Simulation summary

- rhombohedral As4 Ga7 P3 (R3m), Se<sub>As</sub> (site 3 of 4), 6.25% Se: HSE06 computed largest energy gap near the Fermi level 1.355 eV, computed HOMO-LUMO gap 0.000 eV
- tetragonal Ge2 Ru2 Yb1 (I4/mmm), (100) surface, 4.2 Å film: LDA electron work function 4.59 eV
- monoclinic S7 Sn4 Te1 (Pm): MS1 density of states within about 0.4 eV of the Fermi energy 0.089 states/eV per atom
- hexagonal Cu6 Mg1 Zn6 (P6/mmm), V<sub>Zn</sub> (q = 0) (6-fold site), 39-atom cell, from the pure elements: HSE06 (remark: doubtful: it includes the strain energy of another functional's geometry) E<sub>form</sub> 1.02 eV
- rock-salt ScN (Fm-3m), neutral N vacancy, 32-atom cell: PBEsol density of states within about 0.4 eV of the Fermi energy 0.149 states/eV per atom
- RuAl2 (I4/mmm): SevenNet-l3i5 (machine-learned potential) volume 14.1 Å3/atom
- orthorhombic Si1 Sn1 (Pmna), (100) surface, 8.3 Å film, hydrogen-capped: HSEsol+SOC computed energy gap 1.26 eV
- tetragonal C4 Nb1 Ta4 (I4/m): PET-OMat-S (machine-learned potential) G<sub>H</sub> 161.5 GPa, Hill-averaged Young's modulus 405.5 GPa, elastic tensor component C<sub>11</sub> 505.2 GPa, elastic tensor component C<sub>12</sub> 172.7 GPa, elastic tensor component C<sub>13</sub> 137.5 GPa, elastic tensor component C<sub>33</sub> 585.3 GPa